Simulation summary

amorphous mixed oxide of indium, gallium and zinc in the atomic proportions 1:2:1, O atom (bonded to 1 In and 2 Ga; 4.00 Å from the defect) at an O vacancy holding one H (charge +1; as H on metal; the missing O was bonded to 2 In and 1 Ga; nearest metals In at 2.0 Å, In at 2.1 Å, Ga at 3.0 Å, In at 3.3 Å and Zn at 3.3 Å)
functional: HSE06 on r2SCAN geometries
remark: such values missed their lab check; a learned potential made the glass
¹⁷O quadrupole coupling constant (C_Q): 6.02 MHz

low-density a-InGaZnO$_4$ (ρ = 5.24 g/cm³), O atom (bonded to 2 In and 1 Zn at 1.97 to 2.06 Å), defect-free, melt-quenched sample 7
functional: LAK on r2SCAN geometries
remark: such values missed their lab check; a learned potential made the glass
¹⁷O quadrupole coupling constant (C_Q): 2.52 MHz

amorphous mixed oxide of indium, gallium and zinc in the atomic proportions 1:1:4, O atom (bonded to 1 In, 1 Ga and 2 Zn; 3.42 Å from the defect) at interstitial H (charge +1; as a hydroxyl; nearest metals Zn at 2.3 Å, Ga at 2.4 Å, Ga at 2.7 Å, Zn at 2.8 Å and Zn at 3.2 Å)
functional: DFT-r2SCAN
remark: such values missed their lab check; a learned potential made the glass; includes a lasting rearrangement of the glass
¹⁷O quadrupole coupling constant (C_Q): -2.07 MHz
asymmetry parameter η of the electric field gradient tensor: 0.85

amorphous mixed oxide of indium, gallium and zinc in the atomic proportions 5:1:6, O atom (bonded to 1 Ga and 2 Zn; 3.28 Å from the defect) at an O vacancy (charge 0; the missing O was bonded to 3 In and 1 Zn; nearest metals In at 1.5 Å, Zn at 1.8 Å, In at 2.3 Å, In at 2.9 Å and Zn at 3.3 Å)
functional: HSE06 on r2SCAN geometries
remark: such values missed their lab check; a learned potential made the glass; the sign means little, as η is near 1
¹⁷O quadrupole coupling constant (C_Q): -4.39 MHz

a-GaZnO (Ga:Zn = 5:1), O atom (of a hydroxyl; neighbours Ga at 1.85 Å (which has 4 O), Zn at 2.01 Å (5 O); H at 0.966 Å; 0.97 Å from the defect) at interstitial H (charge +1; as a hydroxyl; nearest metals Ga at 2.5 Å, Zn at 2.6 Å, Ga at 2.8 Å, Ga at 3.4 Å and Zn at 3.5 Å)
functional: LAK on r2SCAN geometries
remark: such values missed their lab check; a learned potential made the glass; includes a lasting rearrangement of the glass; the sign means little, as η is near 1
¹⁷O quadrupole coupling constant (C_Q): -7.33 MHz
asymmetry parameter η of the electric field gradient tensor: 0.89

amorphous In-Ga-Zn oxide (In:Ga:Zn = 4:2:3), O atom (bonded to 3 In; 3.08 Å from the defect) at interstitial H (charge +1; as a hydroxyl; nearest metals Zn at 2.3 Å, In at 2.6 Å, In at 2.6 Å, Zn at 2.6 Å and In at 3.0 Å)
functional: LAK on r2SCAN geometries
remark: such values missed their lab check; a learned potential made the glass; the structure isn't a minimum in HSE06; includes a lasting rearrangement of the glass
¹⁷O quadrupole coupling constant (C_Q): 4.14 MHz

amorphous In-Ga-Zn oxide (In:Ga:Zn = 10:1:1), O atom (bonded to 4 In; 3.11 Å from the defect) at an O vacancy holding one H (charge +1; as H on metal; the missing O was bonded to 3 In; nearest metals In at 2.1 Å, In at 2.2 Å, In at 2.3 Å, In at 3.5 Å and In at 3.8 Å)
functional: HSE06 on r2SCAN geometries
remark: such values missed their lab check; a learned potential made the glass
¹⁷O quadrupole coupling constant (C_Q): 1.33 MHz

amorphous mixed oxide of indium, gallium and zinc in the atomic proportions 4:1:1, O atom (bonded to 4 In; 2.74 Å from the defect) at an O vacancy holding one H (charge -1; as H on metal; the missing O was bonded to 3 In and 1 Ga; nearest metals In at 1.6 Å, In at 1.7 Å, In at 2.5 Å, In at 3.3 Å and In at 3.4 Å)
functional: LAK on r2SCAN geometries
remark: such values missed their lab check; a learned potential made the glass; it may ionize in a larger cell; metals trap two of the electrons, and in HSE06 such forms are almost never as stable as charge +1
¹⁷O quadrupole coupling constant (C_Q): -2.71 MHz

amorphous mixed oxide of indium, gallium and zinc in the atomic proportions 3:1:2, O atom (bonded to 1 In, 1 Ga and 2 Zn; 3.56 Å from the defect) at interstitial H (charge -1; as a hydroxyl; nearest metals Ga at 2.4 Å, In at 2.6 Å, Zn at 2.7 Å, In at 2.7 Å and In at 2.9 Å)
functional: DFT-r2SCAN
remark: such values missed their lab check; a learned potential made the glass; metals trap two of the electrons, and in HSE06 such forms are almost never as stable as charge +1; includes a lasting rearrangement of the glass
¹⁷O quadrupole coupling constant (C_Q): -2.10 MHz
asymmetry parameter η of the electric field gradient tensor: 0.64

a-GaZnO (Ga:Zn = 1:2), O atom (neighbours Ga at 1.86 Å (which has 4 O), Zn at 2.01 Å (3 O), Zn at 2.05 Å (4 O), Zn at 2.15 Å (4 O); 2.57 Å from the defect) at an O vacancy holding one H (charge -1; as H on metal; the missing O was bonded to 1 Ga and 3 Zn; nearest metals Zn at 1.5 Å, Zn at 1.6 Å, Zn at 1.8 Å, Zn at 2.0 Å and Zn at 3.3 Å)
functional: DFT-r2SCAN
remark: such values missed their lab check; a learned potential made the glass; metals trap two of the electrons, and in HSE06 such forms are almost never as stable as charge +1
¹⁷O quadrupole coupling constant (C_Q): -2.52 MHz
asymmetry parameter η of the electric field gradient tensor: 0.22

a-InGaO (In:Ga = 1:1), O atom (bonded to 1 In and 2 Ga; to 3 Ga without the defect; 2.11 Å from the defect) at an O vacancy holding one H (charge +1; as H on metal; the missing O was bonded to 2 In and 1 Ga; nearest metals In at 1.8 Å, In at 2.0 Å, Ga at 2.8 Å, In at 3.6 Å and Ga at 3.7 Å)
functional: DFT-r2SCAN
remark: such values missed their lab check; a learned potential made the glass; includes a lasting rearrangement of the glass
¹⁷O quadrupole coupling constant (C_Q): 5.50 MHz
asymmetry parameter η of the electric field gradient tensor: 0.30

amorphous In-Ga-Zn oxide (In:Ga:Zn = 2:1:2), O atom (bonded to 1 Ga and 3 Zn; 3.88 Å from the defect) at interstitial H (charge -1; as a hydroxyl; nearest metals Ga at 2.4 Å, Zn at 2.4 Å, Zn at 2.6 Å, Zn at 2.7 Å and Zn at 2.9 Å)
functional: DFT-r2SCAN
remark: such values missed their lab check; a learned potential made the glass; metals trap two of the electrons, and in HSE06 such forms are almost never as stable as charge +1; includes a lasting rearrangement of the glass
¹⁷O quadrupole coupling constant (C_Q): 1.41 MHz
asymmetry parameter η of the electric field gradient tensor: 0.77

amorphous mixed oxide of indium, gallium and zinc in the atomic proportions 5:1:3, O atom (bonded to 2 Ga and 1 Zn; 3.09 Å from the defect) at an O vacancy holding one H (charge -1; as H on metal; the missing O was bonded to 1 Ga and 2 Zn; nearest metals Zn at 2.0 Å, Zn at 2.0 Å, Ga at 2.1 Å, In at 2.6 Å and Ga at 3.3 Å)
functional: DFT-r2SCAN
remark: such values missed their lab check; a learned potential made the glass; metals trap two of the electrons, and in HSE06 such forms are almost never as stable as charge +1
¹⁷O quadrupole coupling constant (C_Q): 5.83 MHz
asymmetry parameter η of the electric field gradient tensor: 0.45

amorphous mixed oxide of indium, gallium and zinc in the atomic proportions 1:3:6, O atom (bonded to 1 In and 3 Zn; 2.68 Å from the defect) at interstitial H (charge -1; as H on metal; nearest metals Ga at 1.6 Å, Zn at 1.9 Å, Zn at 2.6 Å, Ga at 2.7 Å and Ga at 3.1 Å)
functional: DFT-r2SCAN
remark: such values missed their lab check; a learned potential made the glass; usually not the lowest form at this charge
¹⁷O quadrupole coupling constant (C_Q): 2.39 MHz
asymmetry parameter η of the electric field gradient tensor: 0.78

amorphous mixed oxide of indium, gallium and zinc in the atomic proportions 2:2:1, O atom (bonded to 2 In and 1 Ga; 3.36 Å from the defect) at interstitial H (charge +1; as a hydroxyl; nearest metals Ga at 2.2 Å, Ga at 2.5 Å, Ga at 2.7 Å, In at 2.8 Å and Ga at 3.3 Å)
functional: DFT-r2SCAN
remark: such values missed their lab check; a learned potential made the glass
¹⁷O quadrupole coupling constant (C_Q): 5.40 MHz
asymmetry parameter η of the electric field gradient tensor: 0.73

amorphous mixed oxide of indium, gallium and zinc in the atomic proportions 3:1:1, O atom (bonded to 3 In; to 3 In and 1 Zn without the defect; 1.83 Å from the defect) at an O vacancy (charge +2; the missing O was bonded to 3 In; nearest metals In at 2.1 Å, In at 2.2 Å, In at 2.3 Å, In at 3.2 Å and In at 3.3 Å)
functional: LAK on r2SCAN geometries
remark: such values missed their lab check; a learned potential made the glass; the sign means little, as η is near 1
¹⁷O quadrupole coupling constant (C_Q): -3.79 MHz